| Compound | Space group | Theory | Remark | BN–AlN mixing energy (P63mc endmembers as reference) [meV atom⁻¹] |
|---|---|---|---|---|
| Al3BN4 | Cm | GGA-PBEsol | doubtful: the cell and its end members may not have kept one structure | 233.4 |